Computed values

r²SCAN run on interstitial hydrogen in amorphous gallium zinc oxide (Ga:Zn = 2:1), structure 1, 168 atoms per cell, EF = EC, μ = ½E(H₂) (remark: a learned potential made the glass; the activation energy is too high, to judge by measurements) finished: sum of the lowest formation energy and the long-range migration barrier, charge +1 = 0.78 eV
HSE06 (relaxed in HSE06) run on interstitial hydrogen in amorphous indium germanium oxide (In:Ge = 5:1), structure 1, 155 atoms per cell, EF = EC, μ = ½E(H₂) (remark: a learned potential made the glass; the activation energy is too high, to judge by measurements on In-Ga-Zn oxides) finished: sum of the lowest formation energy and the long-range migration barrier, charge +1 = -0.15 eV
r²SCAN run on interstitial hydrogen in amorphous indium tungsten oxide (In:W = 5:1), structure 4, 165 atoms per cell, EF = EC, μ = ½E(H₂) (remark: a learned potential made the glass; the activation energy is too high, to judge by measurements on In-Ga-Zn oxides) finished: sum of the lowest formation energy and the long-range migration barrier, charge +1 = 0.20 eV
HSE06 (relaxed in HSE06) run on interstitial hydrogen in amorphous indium zinc oxide (In:Zn = 2:1), mean over samples, Fermi level at the conduction band minimum, against ½H₂ (remark: a learned potential made the glass; the activation energy is too high, to judge by measurements) finished: sum of the lowest formation energy and the long-range migration barrier, charge +1 = -0.21 eV
HSE06 (relaxed in HSE06) run on interstitial hydrogen in amorphous indium zinc oxide (In:Zn = 1:5), structure 3, 150 atoms per cell, EF = EC, μ = ½E(H₂) (remark: a learned potential made the glass; the activation energy is too high, to judge by measurements) finished: sum of the lowest formation energy and the long-range migration barrier, charge +1 = 0.13 eV
HSE06 (relaxed in HSE06) run on H interstitial in amorphous InGaZnO₄ (cooling rate 270 K/ps), structure 8, 168 atoms per cell, EF = EC, μ = ½E(H₂) (remark: a learned potential made the glass; the activation energy is too high, to judge by measurements) finished: sum of the lowest formation energy and the long-range migration barrier, charge +1 = 0.11 eV
DD-PBE0 run on interstitial hydrogen in amorphous indium gallium oxide (In:Ga = 1:2), structure 2, 180 atoms per cell, EF = EC, μ = ½E(H₂) (remark: a learned potential made the glass; the activation energy is too high, to judge by measurements) finished: sum of the lowest formation energy and the long-range migration barrier, charge +1 = 0.84 eV
r²SCAN run on a-In-Ga-Zn-O (In:Ga:Zn = 5:1:6) containing an H_i defect, structure 6, 162 atoms per cell, EF = EC, μ = ½E(H₂) (remark: a learned potential made the glass; the activation energy is too high, to judge by measurements) finished: sum of the lowest formation energy and the long-range migration barrier, charge +1 = -0.19 eV